Formula  Space group  Case  Functional  Result
IrCu2Al6  P2/m  at 4 GPa  r²SCAN  first-shell Al bond distance (max.) 2.968 Å; (V − V_0)/V_0 -3.159 %
GaAl₂N₃ (gallium aluminum nitride)  Cm, No. 8  -0.5% biaxial strain parallel to (001)  GGA-PBE  first-shell Al bond distance (max.) 1.920 Å; (001) out-of-plane strain 0.339 %
ordered Ga₀.₅Al₁.₅O₃  Cm, No. 8  uniaxial strain ε = -0.8% along [001]  GGA-PBEsol  first-shell Al bond distance (max.) 2.010 Å; average transverse strain 0.254 %
LaCu₂AlO₄ (lanthanum copper aluminum oxide)  C2/m, No. 12  pressurized to 5 GPa  GGA-PBEsol  first-shell Al bond distance (max.) 2.017 Å; (V − V_0)/V_0 -3.963 %
ordered Ga₀.₈Al₀.₂As  Imm2, No. 44  -  r²SCAN  first-shell Al bond distance (max.) 2.456 Å
CoNiCuAl₃ intermetallic  Pm, No. 6  -2.25% biaxial strain parallel to (010)  GGA-PBEsol  first-shell Al bond distance (max.) 2.985 Å; (010) out-of-plane strain 3.122 %
AlB₂N₃  Fmm2, No. 42  pressurized to 3 GPa  r2SCAN+rVV10  first-shell Al bond distance (max.) 1.791 Å; (V − V_0)/V_0 -6.041 %
IrCo₂Al intermetallic  Immm, No. 71  uniaxial strain ε = -1.5% along [100]  GGA-PBEsol  first-shell Al bond distance (max.) 2.488 Å; average transverse strain 0.513 %
CeCu₃GaAl intermetallic  P2/m, No. 10  +1.2% biaxial strain parallel to (010)  LDA  first-shell Al bond distance (max.) 2.632 Å; (010) out-of-plane strain -0.850 %
CoNiAl₂ intermetallic  P2₁, No. 4  pressurized to 6 GPa  r²SCAN  first-shell Al bond distance (max.) 2.841 Å; (V − V_0)/V_0 -3.156 %
Ga₂AlSbAs₂  Cm, No. 8  -2% biaxial strain parallel to (001)  r²SCAN  first-shell Al bond distance (max.) 2.655 Å; (001) out-of-plane strain 1.472 %
SnAl₂ intermetallic  Immm, No. 71  +0.8% biaxial strain parallel to (010)  GGA-PBE  first-shell Al bond distance (max.) 3.244 Å; (010) out-of-plane strain -0.726 %
ordered Ga₀.₇₅Al₀.₂₅As  Amm2, No. 38  pressurized to 6 GPa  GGA-PBE  first-shell Al bond distance (max.) 2.420 Å; (V − V_0)/V_0 -7.516 %
ScAlO₃ (scandium aluminum oxide)  Cm, No. 8  uniaxial strain ε = -2.4% along [100]  r²SCAN  first-shell Al bond distance (max.) 2.025 Å; average transverse strain 0.674 %
La2YAl3O9  Cmmm  -1.6% biaxial strain in the (001) plane  GGA-PBE  first-shell Al bond distance (max.) 1.915 Å; (001) out-of-plane strain 1.217 %
Ni2AlAs  Pmc21  +3% biaxial strain in the (100) plane  GGA-PBEsol  first-shell Al bond distance (max.) 2.522 Å; (100) out-of-plane strain -3.549 %